Computed values

| Formula | Symmetry | System | Method | Result | experimental value |
|---|---|---|---|---|---|
| ZnBe2S3 | P42/mnm | - | r2SCAN+rVV10 | atomic volume 16.6 Å³/atom | - |
| Nb12CrMn3 | Fm-3 | - | r²SCAN | formation energy from the elements 0.01 eV per atom | - |
| Y2CdS4 | I-4m2, #119 | - | r2SCAN+rVV10 | crystal density 4.35 g cm⁻³; E_hull (compound itself excluded from the hull) 41 meV atom⁻¹; cohesive energy 5.11 eV per atom | Y2CdS4 (spinel, Fd-3m): density = 3.94 g/cm³ (calculated from X-ray cell) |
| Ba2CuNbO6 | I41/amd | double counting: following, bands: pbesol, kelvin: 600 | PBEsol+DMFT at 600 K, paramagnetic | charge gap of the paramagnetic DMFT solution 0.0 eV; DMFT mass enhancement 1.49; coefficient of the T-linear electronic heat capacity per formula unit in DMFT 8.1 mJ/(mol K²); DMFT long-time local moment along one axis in the paramagnetic state, maximum over sites 0.20 μ_B; largest DMFT instantaneous local moment m_inst along the spin quantisation axis 0.94 μ_B | - |
| Ag5Fe3F14 | R-3m, #166 | - | HSE | atomic volume 14.7 Å³/atom | - |
| Li3BP2O8 | P-1, #2 | - | r²SCAN | shear modulus 37 GPa; elastic modulus 94 GPa | - |
| InAlO3 | R3c, #161 | no spin | r2SCAN+U | theoretical E_g^dir 3.14 eV | - |
| TaOs2 | I41/amd | - | r²SCAN | formation energy from the elements -0.22 eV per atom | - |
| BiCu3O4 | P2/m, #10 | - | r2SCAN+rVV10 | largest site-resolved magnetic moment 0.60 μ_B; μ_0M_s 0.00 T; energy by which FM order is favored over the best competing order -36 meV per magnetic atom | - |
| NdInSiO5 | P2_1/c, #14 | no spin | r²SCAN | formation energy from the elements -2.92 eV per atom | - |
| CrAgAl2 | P4mm, #99 | - | r²SCAN | crystal density 5.77 g cm⁻³; E_hull (compound itself excluded from the hull) 73 meV atom⁻¹; cohesive energy 3.48 eV per atom; DOS at E_F 0.31 per eV per atom | - |
| NiRuTaO6 | Cmmm | - | r2SCAN+U | incompressibility 208 GPa | - |
| MgNb3O6 | P6_322, #182 | - | r²SCAN | crystal density 5.56 g cm⁻³; E_hull (compound itself excluded from the hull) 68 meV atom⁻¹; cohesive energy 6.50 eV per atom; DOS at E_F 0.33 per eV per atom | - |
| Co3Pt | P-6m2 | - | r²SCAN | formation energy from the elements 0.01 eV per atom | - |
| PbTiO4 | P2/c, #13 | - | r2SCAN+rVV10 | atomic volume 11.7 Å³/atom | - |
| LaCu2InO5 | I4/mcm, #140 | - | r²SCAN | formation energy from the elements -1.76 eV per atom | - |